First-principles data

We ran HSE06+D3(BJ) on a 2D slab of tetragonal Nb5Se2 (I4/mmm) (number of layers: 1) and found that its work function is 4.05 eV.
We ran v2-sregTM on the (010) surface of Pd2Au3Sn2 (C2/m) (7.0 Å film) and found that its work function is 4.51 eV.
We ran DFT (r2SCAN) on the (11-20) surface of Ti6Ta2Mo (P-3) (3.9 Å film) and found that its work function is 4.01 eV.
We ran DFT-PBEsol on the (010) surface of Au5Cu (Cmmm) (12.2 Å film) and found that its work function is 5.04 eV.
We ran hybrid DFT (HSE06) on a (001)-oriented tetragonal FeCo4Ni4 surface (I4/mmm) (5.2 Å thick film) (remark: doubtful: the run may have ended in a false, metastable or unconverged electronic or spin state) and found that its work function is 4.35 eV.
When a (100)-oriented tetragonal Mg4AgCu surface (I422) (6.5 Å thick film) is calculated with HISS, the work function is 3.31 eV.
We ran DFT (r2SCAN) on a (110)-oriented Heusler MnRh2Al surface (4.2 Å thick film) and found that its work function is 4.67 eV.
We ran DFT (r2SCAN) on a (11-20) thin film of HfAgZn (around 9 Å in thickness) and found that its work function is 4.56 eV.
When a (010)-oriented monoclinic SrPt2InSb surface (P2_1/m) (4.5 Å thick film) is calculated with hybrid DFT (HSE06) (remark: doubtful), the work function is 3.19 eV.
When a (100)-oriented orthorhombic Cu2SnTe3 surface (Imm2) (8.6 Å thick film) is calculated with DFT (r2SCAN), the work function is 5.12 eV.
We ran DFT (r2SCAN) on a (11-20)-oriented rhombohedral ruthenium metal surface (R-3m) (4.0 Å thick film) and found that its work function is 4.34 eV. As measured, Ru (P63/mmc) has a work function of 4.52 eV (mean of literature values, surface cleanliness less certain).
We ran DFT (r2SCAN) on a (100)-oriented tetragonal CoPt2Ni surface (I4/mmm) (7.5 Å thick film) and found that its work function is 5.07 eV.
When a (001)-oriented orthorhombic Ba2GaSe surface (Cmcm) (9.1 Å thick film) is calculated with vdW-DF-cx, the work function is 1.45 eV.
We ran hybrid DFT (HSE06) on a (110)-oriented tetragonal Ti3NbRu4 surface (P4/mmm) (6.5 Å thick film) and found that its work function is 4.61 eV.
We ran vdW-DF-cx on a (10-10)-oriented rhombohedral Au2AgZn surface (R-3m) (8.4 Å thick film) (remark: doubtful: the cells may differ in a second way, such as a distortion that only some of them made, so their differences needn't come from the stated change) and found that its work function is 4.58 eV.
When the (11-20) surface of PdAuCuSn2 (P3m1) (8.8 Å film) is calculated with DFT (r2SCAN), the work function is 4.54 eV.
When a (110)-oriented monoclinic Nb2Ti3C5 surface (C2/m) (8.7 Å thick film) is calculated with v2-sregTM, the work function is 3.59 eV.
When a (001)-oriented orthorhombic Nb3Ru surface (Cmcm) (9.0 Å thick film) is calculated with DFT (LDA), the work function is 4.21 eV.
We ran DFT-PBEsol on a (001)-oriented monoclinic MnAu8Cu2 surface (C2/m) (12.1 Å thick film) and found that its work function is 4.75 eV.
When the (0001) surface of Ag3Sn (P63/mmc) (7.1 Å film) is calculated with WC (remark: doubtful: the k-mesh, or the interpolation on it, may be too coarse), the work function is 4.45 eV.
We ran HISS on a (010) film of MoRuNi (about 8 Å thick (on the ordered crystal's own axes)) and found that its work function is 4.82 eV.
We ran r²SCAN+D4 on a (100)-oriented tetragonal Ba4SbBiO surface (I4mm) (7.8 Å thick film) and found that its work function is 2.68 eV.
We ran hybrid DFT (HSE06) on a (010)-oriented monoclinic Ti3InN surface (C2/m) (8.3 Å thick film) and found that its work function is 3.77 eV.
When a (001)-oriented monoclinic SrAgCrTe3 surface (P2_1/m) (9.4 Å thick film) is calculated with hybrid DFT (HSE06) (remark: doubtful), the work function is 5.40 eV.
When a (110)-oriented monoclinic Ti3TaNb surface (C2/m) (9.6 Å thick film) is calculated with DFT-PBEsol, the work function is 3.69 eV.
When a (110)-oriented tetragonal MgNbPt2 surface (P4/mmm) (4.0 Å thick film) is calculated with r²SCAN+SOC, the work function is 4.34 eV.
We ran SOGGA on a (110)-oriented tetragonal Ru3RhAl4 surface (P4/mmm) (10.5 Å thick film) and found that its work function is 4.78 eV.
When a (11-20)-oriented hexagonal UCuGa surface (P6_3/mmc) (4.6 Å thick film) is calculated with DFT (r2SCAN), the work function is 3.84 eV.
We ran DFT (r2SCAN) on a (10-10)-oriented hexagonal InBiO2 surface (P6_3/mmc) (8.7 Å thick film) (remark: doubtful) and found that its work function is 4.21 eV.
When a 2D slab of tetragonal VTe4 (P4/nbm) (2 layers thick) is calculated with DFT (LDA), the work function is 5.24 eV.
When a (110)-oriented tetragonal Fe2PtPd surface (P4/mmm) (7.6 Å thick film) is calculated with HISS (remark: doubtful: the run may have ended in a false, metastable or unconverged electronic or spin state), the work function is 4.57 eV.
When the (0001) surface of Au2Cu3 (R-3m) (7.1 Å film) is calculated with hybrid DFT (HSE06) (remark: doubtful), the work function is 4.59 eV.